With MACE-MPA-0 (machine-learned potential), we obtain for Sn-site Y in 4H-SnS₂ (1-in-8 replacement) (remark: doubtful: it includes the strain energy of another functional's geometry) a ΔE_sub of -2.67 eV.

Calculations on Nb-site Mo (site 1 of 2) in Ti₅Nb₃N₈ [#2] (1-in-6 replacement) with hybrid DFT (HSE06) yield a ΔE_sub of 1.71 eV.

With r2SCAN+SOC, we obtain for Ir-site Rh (site 2 of 3) in W₂Ir₅Pt [#38] (1-in-20 replacement) (remark: doubtful: it includes the strain energy of another functional's geometry) a ΔE_sub of -0.07 eV.

With DFT (r2SCAN), we obtain for Rh-site Zn in Rh₂Pt₉Au [#123] (1-in-4 replacement) a ΔE_sub of -1.54 eV.

With SevenNet-0 (machine-learned potential), we obtain for Al-site Pb in La₅Pd₂Al [#69] (1-in-4 replacement) a ΔE_sub of -0.77 eV.

With rev-vdW-DF2, we obtain for Mo-site Pb (next to 2 Cu, 8 Mo and 4 Ru) in Mo₂RuCu [#99] (1-in-16 replacement) (remark: doubtful: it includes the strain energy of another functional's geometry) a ΔE_sub of 2.27 eV.

Calculations on O-site Cl (site 2 of 6) in Ca₄LaB₃O₁₀ [#8] (1-in-20 replacement) with SevenNet-0 (machine-learned potential) yield a ΔE_sub of 3.49 eV.

Calculations on Ca-site In (site 1 of 2) in Ca₂ZnTeO₆ [#146] (1-in-6 replacement) with DFT (PBEsol) yield a ΔE_sub of 4.30 eV.